DFT results

Formula & Case & Theory & Remark & s-channel spin population in the atom's projector augmented-wave sphere [electrons] & p-projected spin density integrated over the atomic PAW sphere [electrons] & d-orbital spin population in the atom's PAW sphere [electrons] \\
\hline
a-InGaZnO$_{4}$ at a low density of 5.24 g/cm³ & Ga atom (neighbours O at 1.81, 1.82, 1.87 and 1.92 Å; nearest metal Zn at 2.88 Å; 4.72 Å from the defect) at an O vacancy (charge +1; the missing O was bonded to 1 In, 1 Ga and 1 Zn; nearest metals In at 2.3 Å, Zn at 2.6 Å, Zn at 2.8 Å, Ga at 2.9 Å and In at 3.1 Å) & LAK on r²SCAN geometries & a learned potential made the glass; it may ionize in a larger cell; this form is never the stable one in HSE06 & 0.004 & 0.004 & 0.001 \\